Computed values

| Compound | Case | Functional | Remark | Smallest bonded Si–N distance [Å] | Longest Si–N bond [Å] | Silicon–oxygen bond distance to the adsorbate [Å] |
|---|---|---|---|---|---|---|
| bare β-Si3N4(10-10) | surface Si atom (bonded to 3 N, and to O of the adsorbate; 0.5 Å above the adsorbate-free surface's top heavy atom) beside intact adsorbed acetic acid, coverage 0.76 per nm² | r²SCAN+rVV10 | at best metastable, as a reacted form is lower; a bond of the surface opens | 1.71 | 1.79 | 1.64 |